Calculated properties

zinc-blende ZnS in No. 216, point defect Vac_{S}, charge -2, atom: S with 4 Zn at 2.32 to 2.73 Å, 3.6 Å from the defect by r2SCAN (remark: the vacancy's electrons may be shared out unevenly) -> ground-state partial charge on sulfur from Bader analysis -0.95 e, change in S Bader charge relative to the perfect crystal -0.01 e